| Formula | Space group | Method | Result |
|---|---|---|---|
| CuWS4 | C2/c | r2SCAN+rVV10 | ρ 5.133 g/cm3; mean distance to the closest neighbouring atom 2.235 Å; unit-cell edge length a 7.495 Å; b lattice parameter 15.84 Å; c lattice constant 5.359 Å; conventional unit-cell parameter β 130.2 degrees |
| FeCo4Sb4 | I4/m | GGA-PBEsol | ρ 8.610 g/cm3; mean distance to the closest neighbouring atom 2.499 Å; unit-cell edge length a 9.258 Å; c lattice constant 3.504 Å; mean interatomic distance between iron and its 9 nearest neighbouring atoms 2.525 Å; mean interatomic distance between cobalt and its 9 nearest neighbouring atoms 2.547 Å |
| Ti2V2ZnAlC2 | Imm2 | r²SCAN | ρ 5.128 g/cm3; mean distance to the closest neighbouring atom 2.212 Å; unit-cell edge length a 2.976 Å; b lattice parameter 26.64 Å; c lattice constant 5.129 Å; mean interatomic distance between vanadium and its 3 nearest neighbouring atoms 2.021 Å |
| MoInO4 | I41md | r²SCAN | ρ 6.298 g/cm3; mean distance to the closest neighbouring atom 1.972 Å; unit-cell edge length a 6.718 Å; c lattice constant 6.421 Å; mean interatomic distance between indium and its 6 nearest neighbouring atoms 2.157 Å |
| IrAg2Zn6 | C2/m | r²SCAN | ρ 10.16 g/cm3; mean distance to the closest neighbouring atom 2.628 Å; unit-cell edge length a 8.951 Å; b lattice parameter 3.948 Å; c lattice constant 8.076 Å; conventional unit-cell parameter β 113.6 degrees |
| Co3NiS8 | C2/m | r2SCAN+rVV10 | ρ 4.536 g/cm3; mean distance to the closest neighbouring atom 2.228 Å; unit-cell edge length a 9.437 Å; b lattice parameter 6.649 Å; c lattice constant 7.400 Å; conventional unit-cell parameter β 129.1 degrees |
| Ti12CO3N2 | Cmm2 | r²SCAN | ρ 4.944 g/cm3; mean distance to the closest neighbouring atom 2.062 Å; unit-cell edge length a 6.997 Å; b lattice parameter 7.007 Å; c lattice constant 9.075 Å; mean interatomic distance between carbon and its 6 nearest neighbouring atoms 2.089 Å |
| CoNi3Ag2Al6 | I4mm | r²SCAN | ρ 6.455 g/cm3; mean distance to the closest neighbouring atom 2.514 Å; unit-cell edge length a 4.050 Å; c lattice constant 19.22 Å; mean interatomic distance between cobalt and its 8 nearest neighbouring atoms 2.464 Å; mean interatomic distance between nickel and its 8 nearest neighbouring atoms 2.473 Å |
| Mg4SiGeO8 | F-43m | HSE | ρ 3.994 g/cm3; mean distance to the closest neighbouring atom 1.810 Å; unit-cell edge length a 8.153 Å; mean interatomic distance between silicon and its 4 nearest neighbouring atoms 1.671 Å; mean interatomic distance between germanium and its 4 nearest neighbouring atoms 1.767 Å |
| InGa4AlN3As3 | P3 | r²SCAN | ρ 5.540 g/cm3; mean distance to the closest neighbouring atom 2.106 Å; unit-cell edge length a 6.272 Å; c lattice constant 6.048 Å; average nearest-neighbor distance for gallium atoms 1.993 Å; average nearest-neighbor distance for indium atoms 2.394 Å |
| Fe4Co8SiGe3 | Pm-3m | GGA-PBEsol | ρ 8.799 g/cm3; mean distance to the closest neighbouring atom 2.417 Å; unit-cell edge length a 5.621 Å; mean interatomic distance between germanium and its 8 nearest neighbouring atoms 2.445 Å; mean interatomic distance between silicon and its 8 nearest neighbouring atoms 2.401 Å |
| Mg2Cd2HgSeTe4 | Cm | HSE | ρ 5.298 g/cm3; mean distance to the closest neighbouring atom 2.733 Å; unit-cell edge length a 23.67 Å; b lattice parameter 4.565 Å; c lattice constant 6.405 Å; conventional unit-cell parameter β 105.6 degrees |
| Sn4Se3STe4 | Cm | r2SCAN+rVV10 | ρ 5.947 g/cm3; mean distance to the closest neighbouring atom 2.761 Å; unit-cell edge length a 12.48 Å; b lattice parameter 8.159 Å; c lattice constant 8.321 Å; conventional unit-cell parameter β 124.2 degrees |
| AgPdAu2Sn16 | P2 | r²SCAN | ρ 8.245 g/cm3; mean distance to the closest neighbouring atom 2.854 Å; unit-cell edge length a 6.567 Å; b lattice parameter 13.11 Å; c lattice constant 6.721 Å; conventional unit-cell parameter β 119.2 degrees |